| crystal | system | theory | remark | solute binding energy relative to a substitutional site in bulk Ru, negative if bound [eV] |
|---|---|---|---|---|
| Ti at the (11-23)[1-100] symmetric tilt grain boundary in hcp Ru | substituting for Ru 0.6 Å from the boundary plane, one solute atom per 0.83 nm² | r2SCAN | this method missed its lab check | -0.64 |